First-principles data

We ran one-shot HSE06 on r2SCAN+rVV10 orbitals and geometries on a freestanding ZrO<sub>2</sub> membrane with (110) faces and 6 cation layers, derived from the tetragonal P42/nmc polymorph (indexed on a 3.6 × 3.6 × 5.2 Å cell, with 1 HCl taken up on each face per 26 Å² cell) (remark: not checked against measurements; it may have no barrier to the lower form; sensitive to the arrangement of H; only metastable; the k-mesh can miss a band edge) and found that its electron affinity (from the bulk band edge, face with the higher vacuum level) is 2.84 eV and its electron affinity (from the bulk band edge, face with the lower vacuum level) is 2.71 eV.
We ran transition-state theory on rev-vdW-DF2 with r2SCAN+rVV10's prefactor on an individual O atom on an uncovered GaN(10-10) substrate (remark: the same calculation in r2SCAN+rVV10 missed its lab check on barriers; the program warned about an electronic state) and found that its rate per path of hopping in the easiest direction (25 °C) is 1.4e-10 s⁻¹, its rate per path of hopping in the easiest direction (100 °C) is 6.4e-06 s⁻¹, its rate per path of hopping in the easiest direction (250 °C) is 1.4 s⁻¹ and its rate per path of hopping in the easiest direction (400 °C) is 1300 s⁻¹.
We ran rev-vdW-DF2 on CHCHCH/Ir(100) and found that its shortest bond from adsorbate C to surface Ir is 2.05 Å, its C-H bond length within the adsorbate is 1.10 Å and its C-C bond length within the adsorbate is 1.44 Å.
When a near-interface V_N in a pseudomorphic Al<sub>0.5</sub>Ga<sub>0.5</sub>N/GaN(0001) heterostructure (6.1 Å into the GaN from interface 2, the N face, (000-1), of GaN against Al0.5Ga0.5N, at a site bonded to 4 Ga, Fermi level at the VBM of GaN, against N2 molecules) is calculated with HISS (remark: one site in one model; not checked against measurements), the formation energy (charge +3) is -0.70 eV, the formation energy (charge +2) is 0.23 eV, the formation energy (charge +1) is 1.09 eV, the formation energy (charge 0) is 4.70 eV and the formation energy (charge -1) is 8.36 eV.